Compound	System	Method	Remark	Defect transition level (+1/0) above E_V of In0.5Ga0.5As [eV]	Defect transition level (0/-1) above E_V of In0.5Ga0.5As [eV]
Ga vacancy with added 2 H near the interface of Al2O3 on As-terminated In0.5Ga0.5As(001)	5.4 Å into the In0.5Ga0.5As from interface 1, the upper As-terminated (001) face of In0.5Ga0.5As against Al2O3	HISS	one site in one model; a metastable level in HSE06; the same calculation in HSE06 missed its lab check	0.12	0.17